Simulation summary

r²SCAN+rVV10 run on In2Bi (space group P6_3/mmc) finished: volume per atom = 28.3 A^3/atom
r²SCAN+U run on FeAl8Mo7O24 (space group Pm) finished: B0 = 138 GPa
DFT-r2SCAN run on RuIr2Zn9 (space group P-3m1) finished: net magnetization = 0.00 μ_B/atom
DFT-r2SCAN run on Ba8ZrTi7O24 (space group I4mm), neutral Ti vacancy, Ti-rich finished: defect formation energy = 13.22 eV
DFT-r2SCAN run on Sr4Zn3Si3O13 (space group P-43n), (110)-oriented surface finished: E_surf = 0.72 J m-2
DFT-HSE06 run on Hf5Mo3O19 (space group P-1) finished: theoretical smallest direct gap = 3.16 eV
r²SCAN+rVV10 run on KSiTe2 (space group P-42_1c) finished: B0 = 8 GPa
DFT-r2SCAN run on ScTi2N2 (space group Immm), (011)-oriented surface finished: E_surf = 2.31 J m-2
DFT-r2SCAN run on Bi2Al8O15 (space group C2/c) finished: Wulff-averaged surface energy = 1.22 J m-2, dominant facet family's share of the equilibrium crystal shape (ECS) area = 41 %, equilibrium crystal shape (ECS) flatness = 1.43, equilibrium crystal shape (ECS) elongation = 1.01, Wulff shape sphericity Ψ = 0.87, E_f of a 5 nm nanoparticle = -2.780 eV per atom
a fit to the RPA's screening (on r²SCAN's bands) run on MgHfN2 (space group I4_1/amd) finished: inverse screening length μ = 1.45 Å⁻¹
r²SCAN+rVV10 run on LiMgMnIn12Al2As16 (space group Fmm2) (remark: the magnetic order is undecided) finished: highest magnetic moment on any atom = 4.00 μ_B, saturation magnetisation μ_0M_s = 0.05 T, absolute spin polarisation at the Fermi level = 85 %
r²SCAN+rVV10 run on GeSi (space group Pnma), (201) surface finished: E_surf = 1.55 J m-2
DFT-r2SCAN run on Ti4As3 (space group I-43d), (310) surface finished: E_surf = 1.32 J m-2
r²SCAN+rVV10 run on Mo2Te3Se (space group Cmce) finished: net magnetization = 0.00 μ_B/atom
r²SCAN+U+rVV10 run on FeAsO4 (space group P-1) finished: net magnetization = 0.00 μ_B/atom
r²SCAN+rVV10 run on Hg2Cd3SeS4 (space group I-4m2) finished: volume per atom = 25.9 A^3/atom
DFT-r2SCAN run on Ir (space group C2/m) finished: Wulff-averaged surface energy = 2.07 J m-2, dominant facet family's share of the equilibrium crystal shape (ECS) area = 46 %, equilibrium crystal shape (ECS) flatness = 1.81, equilibrium crystal shape (ECS) elongation = 1.07
HSEsol run on MgZnBeTe3 (space group P1) finished: ΔHf = -0.67 eV per atom
DFT-r2SCAN run on Y3Zr2PbSn2 (space group Cmcm), (100)-oriented surface finished: E_surf = 1.22 J m-2
DFT-HSE06 run on Na2SiO3 (space group Cmc2_1) finished: theoretical smallest direct gap = 6.06 eV
LDA against the same mixture relaxed again run on Ta20N19 (space group R-3m), compare: mixture finished: E(compound) − E(competing-phase mixture) in DFT-LDA = 23 meV atom⁻¹
DFT-r2SCAN run on MgIn2O4 (space group Imma) finished: calculated density = 6.02 g/cm³, decomposition energy (negative if stable) = 33 meV atom⁻¹, atomization energy per atom = 4.69 eV per atom
r²SCAN+rVV10 run on In2AlN3 (space group I-4m2) finished: volume per atom = 13.6 A^3/atom
a fit to the RPA's screening (on r²SCAN's bands) run on Li8Cd2As2Se3 (space group R-3m) finished: inverse screening length μ = 1.14 Å⁻¹
DFT-r2SCAN run on Sr2ScAlO5 (space group Ima2), (411) surface (remark: may be polar) finished: E_surf = 1.47 J m-2
DFT-r2SCAN run on beta-Al2TiO5 (space group Cmcm) finished: ΔHf = -3.29 eV per atom; vs experimental value: formation enthalpy -629.9 kcal/mol, or -3.414 eV/atom (298 K)
r²SCAN+rVV10 run on Ag13Te (space group Cmcm) finished: B0 = 100 GPa
DFT-r2SCAN run on TaNiPt2 (space group I4/mmm) finished: B0 = 276 GPa
DFT-HSE06 run on Hf15OsO32 (space group P1) finished: bandgap calculated with spin–orbit coupling (SOC) = 2.84 eV
DFT-r2SCAN run on ThTiO4 (space group I4_1/a) finished: volume per atom = 13.1 A^3/atom
DFT-r2SCAN run on Tl9BiHTe6 (space group P1), no spin finished: volume per atom = 32.6 A^3/atom
r²SCAN+U run on hollandite BaTi6O12 (space group I4/m) finished: ΔHf = -3.32 eV per atom